Crystal  Case  Theory  Result
intermediate of the gas-phase reaction Ru(C2H5)Cp(CO)2 + Si(OH)(CH3)(OSiH3)2 → Ru(OSi(CH3)(OSiH3)2)Cp(CO)2 + C2H6  singlet, in which the incoming O or N is bound to a CO's carbon, off the path; second reactant: a molecular model of a silanol beside a methyl; surface modeled: a low-k organosilicate  ωB97X-D3(BJ)  entropy relative to the separated reactants at 298 K and 1 bar -215.8 J/(mol K); length of the extra ruthenium-hydrogen bond connecting the two reaction partners 1.85 Å; Mayer bond order (MBO) of the additional Ru–H bond linking the reactants 0.20; length of the extra carbon-oxygen bond connecting the two reaction partners 1.38 Å; Mayer bond order (MBO) of the additional C–O bond linking the reactants 0.84; Hirshfeld group charge Q of the atoms originating from the first reactant 0.17 e
the reactant complex of the gas-phase protolysis Pt(OH)Cl(CO)2 + H2O → Pt(OH)2(CO)2 + HCl  singlet  ωB97X-D3(BJ)  entropy relative to the separated reactants at 298 K and 1 bar -126.6 J/(mol K); Hirshfeld group charge Q of the atoms originating from the first reactant 0.07 e
reactant complex of the gas-phase protolysis MoO2(acac)2 + H2O2 → MoO2(acac)(OOH) + Hacac  singlet; Hacac: acetylacetone (enol), acac: acetylacetonate  ωB97X-D3(BJ)  entropy relative to the separated reactants at 298 K and 1 bar -160.6 J/(mol K); Hirshfeld group charge Q of the atoms originating from the first reactant 0.10 e
intermediate in the gas-phase ligand-exchange reaction ScBr3 + BCl3 → ScBr2Cl + BBrCl2  singlet state, after bond formation but before bond cleavage  ωB97X-D3(BJ)  entropy relative to the separated reactants at 298 K and 1 bar -156.9 J/(mol K); length of the extra scandium-chlorine bond connecting the two reaction partners 2.66 Å; Mayer bond order (MBO) of the additional Sc–Cl bond linking the reactants 0.39; Hirshfeld group charge Q of the atoms originating from the first reactant 0.01 e
pre-reaction complex of the gas-phase ligand exchange Ta(CH3)3Cl2 + Zn(C2H5)2 → Ta(C2H5)(CH3)3Cl + Zn(C2H5)Cl  calculated as a singlet  ωB97X-D3(BJ)  entropy relative to the separated reactants at 298 K and 1 bar -177.3 J/(mol K); Hirshfeld group charge Q of the atoms originating from the first reactant 0.03 e
reactant complex of the gas-phase abstraction Co(acac)2 + NH2 → Co(CH3C(O)CHC(CH2)O)(acac) + NH3  quintet; acac: acetylacetonate  ωB97X-D3(BJ)  entropy relative to the separated reactants at 298 K and 1 bar -133.9 J/(mol K); length of the extra cobalt-nitrogen bond connecting the two reaction partners 1.85 Å; Mayer bond order (MBO) of the additional Co–N bond linking the reactants 1.02; Hirshfeld group charge Q of the atoms originating from the first reactant 0.04 e; total spin population on the atoms of the first reactant 3.42